{"formula": "a-InGaZnO4 obtained at a quenching rate of 3 K ps⁻¹", "case": "O atom (bonded to 1 In, 1 Ga and 2 Zn at 1.92 to 2.31 Å), defect-free, quenched sample 2", "xc": "HSE06 on r2SCAN geometries", "remark": "such values missed their lab check; a learned potential made the glass", "C_Q(¹⁷O) [MHz]": 1.87}